DFT results

1. gaseous Sc(NH2), name: amidoscandium: ωB97X-D3(BJ) Sc-N distance 1.935 Å